Calculated properties

1. CaMgY₂, (110) thin film, about 8 Å thick (on the ordered crystal's own axes), with Ba for the outermost Ca: HSE06 workfunction 2.62 eV
2. NiPtBi2 in P-3m1, (11-20) surface, 10.7 Å film: vdW-DF-C09 workfunction 4.25 eV
3. tetragonal BaIrPtGa₂ in P4/nmm, (100) surface plane, 4.4 Å film: PBEsol workfunction 3.16 eV
4. tetragonal TaNb₂W₃ in P4/mmm, (110) surface plane, 4.5 Å film: HSE06 workfunction 4.62 eV
5. orthorhombic LiLaGe₂ in Pnma, (001) surface plane, 10.8 Å film: r2SCAN workfunction 3.38 eV
6. In3BiTe in P21/m, (010) surface, 9.4 Å film: TASK workfunction 3.67 eV
7. L12 TiAl3 in Pm-3m, (111) surface, 6.8 Å film: MS-PBEl workfunction 4.39 eV
8. Sr3Zn3Ga in P-1, (001) surface, 14.6 Å film: PBEsol (remark: doubtful: the cell's symmetry or starting geometry may have kept it from a lower structure) workfunction 3.43 eV
9. MnBiO₄, (110) thin film, about 8 Å thick (on the ordered crystal's own axes): LDA workfunction 5.91 eV
10. Mo2Pd3 in I4/mmm, (110) surface, 7.7 Å film: SCAN+rVV10 workfunction 4.69 eV
11. trigonal Ba₂Rh in P3̄m1, (112̄0) surface plane, 4.4 Å film: BEEF-vdW workfunction 2.23 eV
12. Ca5PdAu4, (110) film, about 8 Å thick, with Cu for the outermost Au: r2SCAN workfunction 2.83 eV